Calculated properties

Q: What does r2SCAN with spin–orbit coupling give for EuGe2-type calcium disilicide in P-3m1 (remark: The undoped crystal's own electrons and holes change the coefficient by 10 μV/K or more up to 10²¹ per cm³ at 300 K, up to 10²¹ at 600 K and up to 10²¹ at 900 K, and the second set's often at heavier doping and lower temperature too. Those values, of which some even have their sign reversed, hang on the overlap, and on giving electrons and holes the same relaxation time. r2SCAN can close a real gap)?
A: The Seebeck coefficient S (undoped, DOS scattering, 300 K) is -5 μV K⁻¹, the Seebeck coefficient S (undoped, DOS scattering, 600 K) is -10 μV K⁻¹ and the Seebeck coefficient S (undoped, DOS scattering, 900 K) is -14 μV K⁻¹.

Q: What does r2SCAN with spin–orbit coupling give for ZnCdTe2 in P-4m2?
A: The Seebeck coefficient S (undoped, DOS scattering, 600 K) is -969 μV K⁻¹ and the Seebeck coefficient S (undoped, DOS scattering, 900 K) is -650 μV K⁻¹.

Task: estimate the r2SCAN with spin–orbit coupling result for tin(II) oxide carbodiimide in Pccn.
Answer: Seebeck coefficient S (undoped, DOS scattering, 900 K) 149 μV K⁻¹

Q: What does HSE06 with spin–orbit coupling give for bismuth selenide iodide in Pnma?
A: The Seebeck coefficient S (undoped, DOS scattering, 900 K) is -639 μV K⁻¹.

Q: What does r2SCAN with spin–orbit coupling give for Al2BaSi2 in I4/mmm (remark: The undoped crystal's own electrons and holes change the coefficient by 10 μV/K or more up to 10²¹ per cm³ at 300 K, up to 10²¹ at 600 K and up to 10²¹ at 900 K, and the second set's often at heavier doping and lower temperature too. Those values hang on the overlap, and on giving electrons and holes the same relaxation time. r2SCAN can close a real gap. HSE06 gives these bands no gap)?
A: The Seebeck coefficient S (undoped, DOS scattering, 300 K) is -20 μV K⁻¹, the Seebeck coefficient S (undoped, DOS scattering, 600 K) is -32 μV K⁻¹ and the Seebeck coefficient S (undoped, DOS scattering, 900 K) is -42 μV K⁻¹.

Q: What does r2SCAN with spin–orbit coupling give for Cu2SiSe2S in Cmc21 (remark: The undoped crystal's own electrons and holes change the coefficient by 10 μV/K or more up to 10¹⁸ per cm³ at 900 K, and the second set's often at heavier doping and lower temperature too. Those values hang on the gap, and on giving electrons and holes the same relaxation time. r2SCAN usually makes a gap too narrow. HSE06 gives these bands a gap of 1.87 eV)?
A: The Seebeck coefficient S (undoped, DOS scattering, 600 K) is -667 μV K⁻¹ and the Seebeck coefficient S (undoped, DOS scattering, 900 K) is -354 μV K⁻¹.

Q: What does r2SCAN with spin–orbit coupling give for AgNa2As in Cmcm (remark: The undoped crystal's own electrons and holes change the coefficient by 10 μV/K or more up to 10¹⁸ per cm³ at 900 K, and the second set's often at heavier doping and lower temperature too. Those values hang on the gap, and on giving electrons and holes the same relaxation time. r2SCAN usually makes a gap too narrow. HSE06 gives these bands a gap of 1.22 eV)?
A: The Seebeck coefficient S (undoped, DOS scattering, 600 K) is -708 μV K⁻¹ and the Seebeck coefficient S (undoped, DOS scattering, 900 K) is -510 μV K⁻¹.

Task: estimate the HSE06 with spin–orbit coupling result for LaAlGe in I41md.
Answer: Seebeck coefficient S (undoped, DOS scattering, 300 K) 24 μV K⁻¹, Seebeck coefficient S (undoped, DOS scattering, 600 K) 22 μV K⁻¹ and Seebeck coefficient S (undoped, DOS scattering, 900 K) 19 μV K⁻¹

Task: estimate the r2SCAN with spin–orbit coupling result for Cu2SiSe3 in Cc (remark: The undoped crystal's own electrons and holes change the coefficient by 10 μV/K or more up to 10¹⁸ per cm³ at 600 K and up to 10¹⁹ at 900 K, and the second set's often at heavier doping and lower temperature too. Those values, of which some even have their sign reversed, hang on the gap, and on giving electrons and holes the same relaxation time. r2SCAN usually makes a gap too narrow. HSE06 gives these bands a gap of 1.37 eV).
Answer: Seebeck coefficient S (undoped, DOS scattering, 600 K) -534 μV K⁻¹ and Seebeck coefficient S (undoped, DOS scattering, 900 K) -344 μV K⁻¹

Task: estimate the r2SCAN with spin–orbit coupling result for Sr2Sb in I4/mmm (remark: The undoped crystal's own electrons and holes change the coefficient by 10 μV/K or more up to 10²⁰ per cm³ at 300 K, up to 10²¹ at 600 K and up to 10²¹ at 900 K, and the second set's often at heavier doping and lower temperature too. Those values, of which some even have their sign reversed, hang on the overlap, and on giving electrons and holes the same relaxation time. r2SCAN can close a real gap. HSE06 gives these bands no gap).
Answer: Seebeck coefficient S (undoped, DOS scattering, 300 K) 6 μV K⁻¹, Seebeck coefficient S (undoped, DOS scattering, 600 K) -11 μV K⁻¹ and Seebeck coefficient S (undoped, DOS scattering, 900 K) -25 μV K⁻¹

Q: What does r2SCAN with spin–orbit coupling give for GaInAsP in R3m (remark: The undoped crystal's own electrons and holes change the coefficient by 10 μV/K or more up to 10¹⁸ per cm³ at 600 K and up to 10¹⁹ at 900 K, and the second set's often at heavier doping and lower temperature too. Those values, of which some even have their sign reversed, hang on the gap, and on giving electrons and holes the same relaxation time. r2SCAN usually makes a gap too narrow. HSE06 gives these bands a gap of 0.61 eV)?
A: The Seebeck coefficient S (undoped, DOS scattering, 300 K) is -457 μV K⁻¹, the Seebeck coefficient S (undoped, DOS scattering, 600 K) is -243 μV K⁻¹ and the Seebeck coefficient S (undoped, DOS scattering, 900 K) is -169 μV K⁻¹.

Task: estimate the r2SCAN with spin–orbit coupling result for BiAuYb in P63mc (remark: The undoped crystal's own electrons and holes change the coefficient by 10 μV/K or more up to 10²¹ per cm³ at 300 K, up to 10²¹ at 600 K and up to 10²¹ at 900 K, and the second set's often at heavier doping and lower temperature too. Those values, of which some even have their sign reversed, hang on the overlap, and on giving electrons and holes the same relaxation time. r2SCAN can close a real gap).
Answer: Seebeck coefficient S (undoped, DOS scattering, 300 K) -58 μV K⁻¹, Seebeck coefficient S (undoped, DOS scattering, 600 K) -102 μV K⁻¹ and Seebeck coefficient S (undoped, DOS scattering, 900 K) -95 μV K⁻¹

Task: estimate the r2SCAN with spin–orbit coupling result for MoWS4 in P-6m2 (remark: The undoped crystal's own electrons and holes change the coefficient by 10 μV/K or more up to 10¹⁸ per cm³ at 900 K, and the second set's often at heavier doping and lower temperature too. Those values hang on the gap, and on giving electrons and holes the same relaxation time. r2SCAN usually makes a gap too narrow. HSE06 gives these bands a gap of 1.34 eV).
Answer: Seebeck coefficient S (undoped, DOS scattering, 600 K) 589 μV K⁻¹ and Seebeck coefficient S (undoped, DOS scattering, 900 K) 428 μV K⁻¹

Q: What does HSE06 with spin–orbit coupling give for Al2GeTe in I-42d?
A: The Seebeck coefficient S (undoped, DOS scattering, 900 K) is -52 μV K⁻¹.

Q: What does r2SCAN with spin–orbit coupling give for AgLaSrTe2S in Cmcm?
A: The Seebeck coefficient S (undoped, DOS scattering, 600 K) is -138 μV K⁻¹ and the Seebeck coefficient S (undoped, DOS scattering, 900 K) is -198 μV K⁻¹.

Q: What does r2SCAN with spin–orbit coupling give for BiAsTe3 in P21/m (remark: The undoped crystal's own electrons and holes change the coefficient by 10 μV/K or more up to 10¹⁸ per cm³ at 300 K, up to 10²⁰ at 600 K and up to 10²⁰ at 900 K, and the second set's often at heavier doping and lower temperature too. Those values, of which some even have their sign reversed, hang on the gap, and on giving electrons and holes the same relaxation time. r2SCAN usually makes a gap too narrow. HSE06 gives these bands a gap of 0.40 eV)?
A: The Seebeck coefficient S (undoped, DOS scattering, 300 K) is -236 μV K⁻¹, the Seebeck coefficient S (undoped, DOS scattering, 600 K) is -204 μV K⁻¹ and the Seebeck coefficient S (undoped, DOS scattering, 900 K) is -167 μV K⁻¹.

Task: estimate the HSE06 with spin–orbit coupling result for Pt4SeS3 in P-4m2.
Answer: Seebeck coefficient S (undoped, DOS scattering, 900 K) -285 μV K⁻¹

Task: estimate the r2SCAN with spin–orbit coupling result for BiLaO2Te in I4mm (remark: The undoped crystal's own electrons and holes change the coefficient by 10 μV/K or more up to 10¹⁸ per cm³ at 600 K and up to 10¹⁹ at 900 K, and the second set's often at heavier doping and lower temperature too. Those values hang on the gap, and on giving electrons and holes the same relaxation time. r2SCAN usually makes a gap too narrow. HSE06 gives these bands a gap of 1.01 eV).
Answer: Seebeck coefficient S (undoped, DOS scattering, 600 K) -609 μV K⁻¹ and Seebeck coefficient S (undoped, DOS scattering, 900 K) -388 μV K⁻¹

Q: What does r2SCAN with spin–orbit coupling give for SnHgCuAgS4 in I-4 (remark: The undoped crystal's own electrons and holes change the coefficient by 10 μV/K or more up to 10¹⁹ per cm³ at 300 K, up to 10²⁰ at 600 K and up to 10²⁰ at 900 K, and the second set's often at heavier doping and lower temperature too. Those values, of which some even have their sign reversed, hang on the gap, and on giving electrons and holes the same relaxation time. r2SCAN usually makes a gap too narrow. HSE06 gives these bands a gap of 0.72 eV)?
A: The Seebeck coefficient S (undoped, DOS scattering, 300 K) is -25 μV K⁻¹, the Seebeck coefficient S (undoped, DOS scattering, 600 K) is -23 μV K⁻¹ and the Seebeck coefficient S (undoped, DOS scattering, 900 K) is -24 μV K⁻¹.

Q: What does HSE06 with spin–orbit coupling give for AuAsSe in Pca21?
A: The Seebeck coefficient S (undoped, DOS scattering, 600 K) is -495 μV K⁻¹ and the Seebeck coefficient S (undoped, DOS scattering, 900 K) is -330 μV K⁻¹.

Task: estimate the r2SCAN with spin–orbit coupling result for BiMg2SrSb in P3m1 (remark: The undoped crystal's own electrons and holes change the coefficient by 10 μV/K or more up to 10¹⁸ per cm³ at 900 K, and the second set's often at heavier doping and lower temperature too. Those values hang on the gap, and on giving electrons and holes the same relaxation time. r2SCAN usually makes a gap too narrow. HSE06 gives these bands a gap of 0.86 eV).
Answer: Seebeck coefficient S (undoped, DOS scattering, 600 K) 441 μV K⁻¹ and Seebeck coefficient S (undoped, DOS scattering, 900 K) 254 μV K⁻¹

Q: What does r2SCAN with spin–orbit coupling give for InSe2 in C2/m (remark: The undoped crystal's own electrons and holes change the coefficient by 10 μV/K or more up to 10¹⁸ per cm³ at 600 K and up to 10¹⁹ at 900 K, and the second set's often at heavier doping and lower temperature too. Those values, of which some even have their sign reversed, hang on the gap, and on giving electrons and holes the same relaxation time. r2SCAN usually makes a gap too narrow. HSE06 gives these bands a gap of 0.87 eV)?
A: The Seebeck coefficient S (undoped, DOS scattering, 300 K) is -856 μV K⁻¹, the Seebeck coefficient S (undoped, DOS scattering, 600 K) is -436 μV K⁻¹ and the Seebeck coefficient S (undoped, DOS scattering, 900 K) is -289 μV K⁻¹.

Q: What does HSE06 with spin–orbit coupling give for SrAl2Si2 in P-3m1?
A: The Seebeck coefficient S (undoped, DOS scattering, 300 K) is -6 μV K⁻¹, the Seebeck coefficient S (undoped, DOS scattering, 600 K) is -23 μV K⁻¹ and the Seebeck coefficient S (undoped, DOS scattering, 900 K) is -39 μV K⁻¹.

Q: What does r2SCAN with spin–orbit coupling give for CaAl2Si2-type Cd2BaAs2 (remark: The undoped crystal's own electrons and holes change the coefficient by 10 μV/K or more up to 10¹⁹ per cm³ at 900 K, and the second set's often at heavier doping and lower temperature too. Those values hang on the gap, and on giving electrons and holes the same relaxation time. r2SCAN usually makes a gap too narrow. HSE06 gives these bands a gap of 0.88 eV)?
A: The Seebeck coefficient S (undoped, DOS scattering, 600 K) is -388 μV K⁻¹ and the Seebeck coefficient S (undoped, DOS scattering, 900 K) is -334 μV K⁻¹.